We ran DFT (PBEsol) on anatase TiO₂ with zinc replacing 1 of the titanium atoms and 1 zinc interstitial in every 8 formula units (most stable ordering identified (P1), optimized at zero stress, undistorted anatase axes labeled so that a ≤ b, single-domain state at 0 K and fixed strain) (remark: the same calculation in r2SCAN+rVV10 missed its lab check; the cell is polar, so this may be a frozen ferroelectric's response) and found that its mean static relative permittivity is 45.4, its zero-frequency relative permittivity along a is 49.3, its static relative permittivity along the b axis is 52.0 and its total (ionic + electronic) dielectric constant in the c direction is 35.0.